Calculated properties

We ran r²SCAN on RuIrNi3Al5 (P-1) (P-1-ordered, unlike-pair fraction 67%) and found that its volume is 13.5 Å³ per atom.